* reaction C2H2* + O* → CHC* + OH* on the Rh(100) surface: RPBE//rev-vdW-DF2 (remark: not checked against measurements) surface reaction energy ΔE, each adsorbate in its own cell -0.01 eV
* α-alumina, Al_i, overall spin moment 1 μB when the defect charge is 0, 0 μB when it is -1, metastable arrangement when it is -1: HISS (remark: the carrier changes its orbital on the way; such barriers missed their lab check, and real ones can be far lower) classical barrier for electron capture at charge state 0 (configuration-coordinate diagram) 0.06 eV, Marcus activation energy for electron capture by the defect in charge state 0 0.05 eV
* *CH3CH2OH → *CH3CH2O + *H on CH2CHCHCH2*-precovered Ru(0001), 2.0 CH2CHCHCH2* nm⁻², surface cell area 1.02 nm²: RPBE//rev-vdW-DF2 (remark: it binds differently on the clean surface) change in transition-state energy from the clean surface, with both energies relative to the gas 0.08 eV
* Rh in place of one Si atom 0.4 Å below the Si-terminated ZrSi2(021) surface, axes c < a < b, Rh relaxes off the site: rev-vdW-DF2 signed vertical distance of Rh above the clean slab's top atoms -2.23 angstrom, off-site relaxation distance of rhodium 1.82 angstrom, distance from the rhodium atom to its nearest silicon neighbor 2.27 angstrom, distance from the rhodium atom to its nearest zirconium neighbor 2.92 angstrom, net Bader charge of Rh -1.78 e, largest atomic displacement in the host lattice 0.32 angstrom
* Ir in Fm-3m, cleavage through a sheet of In on Ir sites in the (111) plane, 3.91 In per nm² or 1 per 4 primitive cells of the plane, neutral cell, cut between atomic planes 2.22 Å apart: RPBE on rescaled r2SCAN geometries (remark: not checked against measurements) change in work of separation per In solute atom vs. the undoped crystal, without surface relaxation -0.85 eV, σ_max of the rigid traction–separation curve (estimated at the r²SCAN peak position) 32.0 GPa, relative change in peak traction compared with the pure crystal, estimated at the r2SCAN peak opening -14.2 %
* m-hafnium oxide, Sn_Hf-Li_i associate, charge 0, spin 1/2, about C1 symmetry, nucleus: Sn with 6 O at 2.05 to 2.45 Å and 1 Li at 2.40 Å, part of the defect and with the most spin: DD-PBE0 on HSE06 geometries (remark: this charge is never the stable one) net unpaired spin inside the atomic Voronoi polyhedron 0.389 electrons
* reaction AlH3(N(CH3)3)* → AlH2(N(CH3)3)* + H* on Al/Ir-terminated IrAl(110) precovered with 3.9 Al per nm², surface cell area 1.02 nm²: harmonic transition-state theory on RPBE//rev-vdW-DF2 (remark: the surface itself rearranges; the barrier may be far too high, as the path may not begin at the reactant's lowest pose; the saddle has no imaginary mode on a rigid slab; an earlier saddle may be higher; may be too fast, as any rise to the separated fragments isn't counted) log10 of the forward rate constant in s⁻¹ at 200 °C 13.0, log10 of the forward rate constant in s⁻¹ at 300 °C 13.1, log10 of the forward rate constant in s⁻¹ at 400 °C 13.1
* gaseous Ta(CH3O)4(CH3): ωB97X-D3(BJ) permanent dipole moment 1.21 D
* Pd atom dissolved interstitially in amorphous Zr41Si11N48, largest interstitial voids as initial sites, relaxed, arithmetic mean over sites: RPBE on r2SCAN geometries (remark: the same calculation in r2SCAN missed its lab check; a learned potential made the glass; some hops end in hardly any well; some hops don't start from their lowest state; single hops understate the barrier to diffusion) min Em (single hop) 1.16 eV, solution energy at the easiest hop's saddle against bulk Pd 1.14 eV
* NH2/NH-terminated β-Si3N4(0001) (6.0 NH2 nm⁻², 6.0 NH nm⁻²), band of the antisymmetric C-H stretch of CH3 bonded to N (the higher in wavenumber of 2 such; one mode per cell) at the reacting site before the step N-Hf(NH2)(NEtMe)2* + NH3 → N-Hf(NH2)2(NEtMe)* + HNEtMe (earlier: Hf(NEtMe)4 binds at N-H and loses NEtMe as HNEtMe, then NH3 replaces the grafted group's NEtMe with NH2, releasing HNEtMe), cell area 1.5 nm²: r2SCAN+rVV10 (remark: such values missed their lab check in r2SCAN+rVV10) harmonic normal-mode frequency 3063 cm-1, Morse-corrected vibrational frequency 2923 cm-1, harmonic wavenumber with deuterium substituted for hydrogen 2264 cm-1
* a-Y2O3, one H2 molecule, at one cell's bottleneck, in a ring of 5 Y and 5 O atoms, centred 1.3 Å from the nearest atom of the undisturbed glass, closest contact H to O 1.81 Å: r2SCAN+rVV10 (remark: not checked against measurements; a learned potential made the glass; bonds of the glass change; for the intact gas, which may also react with the glass) permeation activation energy EP (maximum along the most favorable pathway through the glass, measured from the free gas) 1.56 eV, ETS − E_min for diffusion (TS: highest point of the easiest path through the glass, min: lowest-energy site) 1.62 eV, change in the permeation barrier due to zero-point motion 0.17 eV
* O vacancy with 2 N in place of 2 O beside it near the interface of Al2O3 on Al0.25Ga0.75N(0001), depth 0.8 Å in a-Al2O3 from interface 1 with the Ga face (0001) of Al0.25Ga0.75N: TASK (remark: one site in one model; one charge is only metastable; the glass itself may hold the carrier; the same calculation in HSE06 missed its lab check) ε(+4/+3) − E_VBM, Al0.25Ga0.75N -0.61 eV, ε(+3/+1) − E_VBM, Al0.25Ga0.75N -0.24 eV, ε(+2/+1) − E_VBM, Al0.25Ga0.75N -0.55 eV